Computed values

At the HISS level, an O vacancy with added H near the interface of monoclinic HfO2(001) on amorphous SiO2 (0.7 Å into the monoclinic HfO2 from interface 1) (remark: one site in one model; a metastable level in HSE06; includes a wider rearrangement of the stack; its rebonding leaves an atom further out short of a bond; the same calculation in HSE06 missed its lab check) shows a transition level above valence band of monoclinic HfO2 (+1/0) of 5.66 eV and a transition level above valence band of monoclinic HfO2 (0/-1) of 5.34 eV.